According to DFT (r2SCAN), Ac₂BaMgO₅ (No. 140) has an E_form of -3.24 eV per atom.

At the r²SCAN+rVV10 level, Na2RaSrAs2 (P4/nmm) shows an E_form of -0.99 eV per atom.

At the DFT (r2SCAN) level, cubic potassium hexafluorosilicate shows an E_form of -3.42 eV per atom. When it is measured, the formation enthalpy is -2956 kJ/mol, or -3.4041 eV/atom (298 K).

At the DFT (r2SCAN) level, H₂NaO₄V (No. 43) shows an E_form of -1.92 eV per atom.